Calculated properties

| Formula | Symmetry | System | Theory | Remark | Result |
|---|---|---|---|---|---|
| Co2AsBr | P3m1 | pressurized to 4 GPa | rVV10 | - | density of states at the Fermi level 0.555 states/eV per atom; mean Fermi velocity 2.420 10⁵ m/s; spin polarisation near the Fermi level -12.81 %; largest spin moment on one atom 1.534 μB |
| SrSc2NbO6 | R32 | - | PBE | - | density of states at the Fermi level 0.586 states/eV per atom |
| HfTa | Cmmm | in the unit cell of TiTa | r²SCAN+SOC | - | density of states at the Fermi level 1.492 states/eV per atom; mean Fermi velocity 4.496 10⁵ m/s |
| TaWCN | Cm | - | rVV10 | - | density of states at the Fermi level 0.088 states/eV per atom |
| Si5Ge2CSn2 | Imm2 | - | LDA | - | density of states at the Fermi level 0.127 states/eV per atom |
| LaTiO3 | P3m1 | - | PBEsol | - | density of states at the Fermi level 0.512 states/eV per atom; spin polarisation near the Fermi level 97.31 % |
| Pb2Si3Ge5 | I-4m2 | - | r2SCAN | - | density of states at the Fermi level 0.023 states/eV per atom |
| Bi2O5 | Cmmm | - | PBEsol | - | density of states at the Fermi level 0.395 states/eV per atom |
| Zr3S | R-3c | - | LDA | - | density of states at the Fermi level 0.536 states/eV per atom |
| NbMo3N4 | P-6m2 | - | PW91 | - | density of states at the Fermi level 0.327 states/eV per atom |
| LuAuSn | P6_3mc | pressurized to 3 GPa | WC | - | density of states at the Fermi level 0.145 states/eV per atom |
| CuPdAgIn | F-43m | - | r2SCAN | - | density of states at the Fermi level 0.313 states/eV per atom; mean Fermi velocity 11.68 10⁵ m/s |
| LaYPt4Ga4 | P4mm | +1% equibiaxial strain in (001) | r2SCAN | doubtful | density of states at the Fermi level 0.577 states/eV per atom |
| WSiC2 | P-4m2 | - | PBEsol | - | density of states at the Fermi level 0.707 states/eV per atom; mean Fermi velocity 4.002 10⁵ m/s |
| Au7Ag | Pmmm | +1.5% strain applied along the [001] axis | r2SCAN | - | density of states at the Fermi level 0.281 states/eV per atom |
| ZrTaC2 | P4/mmm | - | PBEsol | - | density of states at the Fermi level 0.284 states/eV per atom; mean Fermi velocity 7.501 10⁵ m/s; shear modulus (Hill average) 207.4 GPa; Young's modulus (Hill average) 502.2 GPa; elastic constant C11 548.4 GPa; elastic constant C12 199.1 GPa |